First-principles data

r²SCAN run on Co solute at a Σ17 [001](410) symmetric tilt GB in fcc Cu, Cu substitutional site, 1.5 Å off the boundary plane, 1 solute/0.79 nm² (remark: this method missed its lab check) finished: ΔE_seg (bulk Cu substitutional reference, negative = exothermic segregation) = 0.04 eV
r²SCAN run on interfacial Ni in the Cu(111)/N-TiN(111) coincidence interface (N-terminated TiN), solute at an Cu site, 0.8 Å from the interface plane, 0.66 nm² of interface per solute atom, matching 4:3 surface unit cells, rotated 30°, TiN at -2.4% and -2.4% strain (remark: not checked against measurements; an idealized interface, with no sites tried inside the TiN) finished: ΔE_seg (bulk Cu substitutional reference, negative = exothermic segregation) = -0.07 eV